Computed values

Q: What does r2SCAN+rVV10 give for a Xe atom (bonded to 2 F) of intact adsorbed XeF2 on clean m-ZrO$_{2}$($\bar{1}$11) (adsorbate coverage of 0.75 per nm²) (remark: at best metastable, as a reacted form is lower)?
A: The shortest bond length Xe-F is 1.96 Å, the longest bond length Xe-F is 2.09 Å and the height above the adsorbate-free surface's top heavy atom is 2.1 Å.